With r2SCAN, we obtain for orthorhombic dizinc stannate(110) surface (Cmmm) (14.4 Å film) an ionization potential of 6.6 eV. In experiments on Zn2SnO4 (Fd-3m), the ionisation energy is 7.94 eV.
With PBEsol, we obtain for trigonal GaSiO3(11-20) surface (P-31m) (7.0 Å film) an ionization potential of 7.3 eV.
With OFR2, we obtain for fergusonite yttrium orthotantalate(110) surface (C2/c) (9.5 Å film) an ionization potential of 5.1 eV.
Calculations on a sheet of TaMoReS6 with HSEsol yield an ionization potential of 6.1 eV.
With HSE06, we obtain for monoclinic Cd5ZnO6(010) surface (C2/m) (14.7 Å film) an ionization potential of 5.2 eV.
With PBEsol, we obtain for Na substituting for Ca in a sheet of CaTlBr3 (1 in 6) (remark: doubtful) an ionization potential of 6.0 eV.
Calculations on rhombohedral Cs4KH5(11-20) surface (R-3m) (6.5 Å film) with LDA yield an ionization potential of 2.6 eV.
Calculations on the (010) surface of Pb3S2Se (P21/m) (4.2 Å film) with TASK yield an ionization potential of 4.9 eV.
Calculations on monoclinic Y2AuP2O(110) surface (C2/m) (11.5 Å film) with SG4 yield an ionization potential of 3.3 eV.
Calculations on a nanosheet of monoclinic CaMnCl6 (C2) (2 layers) with r2SCAN yield an ionization potential of 8.1 eV.
With LDA, we obtain for monoclinic Rb2HOCl(010) surface (P2_1/m) (6.6 Å film) an ionization potential of 4.1 eV.
With PBEsol, we obtain for rhombohedral Mg2Zn3Se4Te(11-20) surface (R3m) (4.1 Å film) an ionization potential of 5.8 eV.